Calculated properties

Q: What does AM05 give for trigonal Al6Co2Ni (P-31m) (remark: doubtful: it includes the strain energy of another functional's geometry)?
A: The ΔH_mix relative to Al2Ni (P-3m1) and Al2Co (P-3m1) is 5.922 meV/atom.